Computed values

When a (101)-oriented tetragonal ordered Mg₀.₈Zn₀.₂In surface [P4/mmm] (d_slab = 12.6 Å) is calculated with HSE06 hybrid DFT, the work function is 3.77 eV.

When the (110) surface of CaMgAu2 [P4/mmm] (7.2 Å film) is calculated with r2SCAN+SOC, the work function is 3.25 eV.

When a (010) thin film of BiCsRbTl (~9 Å thick, indexed on the ordered crystal's axes) is calculated with TM, the work function is 2.32 eV.

When a (11-20)-oriented rhombohedral Ag₃Al₂Cu₂ surface [R3m] (d_slab = 4.2 Å) is calculated with DFT (PBEsol), the work function is 4.54 eV.

We ran DFT (PBEsol) on a (100)-oriented tetragonal CHf₂N₂Nb surface [I4mm] (d_slab = 9.5 Å) and found that its work function is 3.45 eV.

We ran r2SCAN+rVV10 on a (100)-oriented tetragonal Cl₅Fr₂OW surface [I4mm] (d_slab = 10.7 Å) and found that its work function is 4.49 eV.

We ran DFT (PBEsol) on a (010)-oriented monoclinic Ag₂InSr₂ surface [C2/c] (d_slab = 9.1 Å) and found that its work function is 2.99 eV.

When a (110)-oriented tetragonal Al₃Ru₂ surface [I4/mmm] (d_slab = 4.3 Å) is calculated with r2SCAN+rVV10, the work function is 4.69 eV.